Si2Cl6 on the Si-terminated IrSi(011) surface (axes b < a < c) with a precoverage of 10.2 P per nm², slab cell with a surface area of 1.57 nm² by rev-vdW-DF2 -> longest Cl-Si bond length within the adsorbate 2.06 Å, Si-Si bond length within the adsorbate 2.37 Å
SiCl4 adsorbed on Si-terminated PtSi(011) (axes b < a < c) precovered with 3.8 CH3 per nm², slab cell with a surface area of 1.58 nm² by rev-vdW-DF2 -> longest Cl-Si bond length within the adsorbate 2.04 Å